Q: What does r²SCAN give for the (010) surface plane of Ag-In-Sn compound Ag5In2Sn2 in P-1, #2 (20.3 Å film)?
A: The calculated band gap is 0.00 eV.

Task: estimate the PBEsol result for the (100) surface of Mn2Ga3 in P4/m (9.0 Å film).
Answer: calculated band gap 0.00 eV

Q: What does r²SCAN give for the (100) surface of GaAlN2 in Pna21 (8.2 Å film)?
A: The calculated band gap is 2.51 eV.

Task: estimate the r²SCAN result for the Pd-Au-In compound Pd4AuIn in C2/m, #12.
Answer: calculated band gap 0.00 eV